formula  space group  system  functional  remark  result
Pd13Cu3  No. 38  Li at the Pd position (site 3 of 7), 1 in 26  r2SCAN meta-GGA  -  ΔE_sub -1.01 eV
Cu3Au5In  No. 8  -  DFT (PBEsol)  -  mean atomic volume 15.6 Å³/atom
Si8CGe7  No. 6  Ga at the Si position (site 3 of 8), 1 in 16  HSE06 hybrid DFT  -  near-Fermi-level density of states (DOS, window half-width ≈ 0.4 eV) 0.107 states/eV per atom
ZnSiO3 (010)  No. 30  10.8 Å film  r2SCAN meta-GGA  -  E_vac − E_VBM 7.03 eV
Mg2IrAl3  No. 194  -  DFT (PBEsol)  -  elastic stiffness c33 220.6 GPa; elastic stiffness c44 59.15 GPa; Poisson's ratio νH in the Hill approximation 0.282; polycrystalline P-wave velocity 5.721 km s⁻¹; aggregate shear-wave velocity VS 3.153 km s⁻¹; θD from elastic constants 410.2 K
HfAu5Zn4 (110)  No. 123  8.8 Å film  DFT (PBEsol)  -  surface energy σ 1.15 J/m2
Hf3ZrFe4  P4/mmm  (110) surface, 4.4 Å film  r2SCAN meta-GGA  -  net magnetization 0.57 μB per atom
La2FeSnO6  No. 148  -  r2SCAN meta-GGA  not the ground state  net magnetization 0.40 μB per atom
Ni6In2C  No. 225  neutral In vacancy, 36-atom cell  TM  -  near-Fermi-level density of states (DOS, window half-width ≈ 0.4 eV) 0.509 states/eV per atom
SnGe3 (100)  No. 5  10.4 Å film, hydrogen-capped  BEEF-vdW  -  E_vac − E_VBM 4.70 eV
BeZn2Te3 (100)  No. 44  4.2 Å film  r2SCAN meta-GGA  -  E_vac − E_VBM 5.69 eV
K5AuBi2  R-3m  neutral K vacancy (next to 6 Bi and 8 K), 32-atom cell  DFT (PBEsol)  doubtful: the moment doesn't fit the electron count, so bands are partly filled on this k-mesh  total magnetic moment per cell 0.785 Bohr magnetons; maximum spin magnetic moment on a single atom 0.046 Bohr magnetons